Simulation summary

We ran DFT (LDA) on Al3 As2 In1 Sb2 in #160 (remark: without LO-TO splitting) and found that its top optical phonon is 368 cm⁻¹.
When As2 Bi1 Cd2 Sb1 Sn2 in #5 (uniaxial strain ∥ [100]: +2.4%, transverse dimensions constant) is calculated with DFT (r2SCAN) (remark: without LO-TO splitting), the top optical phonon is 195 cm⁻¹.